* amorphous InGaZnO4 of low density (5.53 g/cm³), In atom (bonded to 6 O; 2.56 Å from the defect) at interstitial H (charge +1; as a hydroxyl; nearest metals Zn at 2.4 Å, Ga at 2.5 Å, Ga at 2.5 Å, In at 2.6 Å and In at 3.0 Å): LAK on r2SCAN geometries (remark: such values missed their lab check, which had only other elements; a learned potential made the glass) quadrupole coupling C_Q of ¹¹⁵In 235 MHz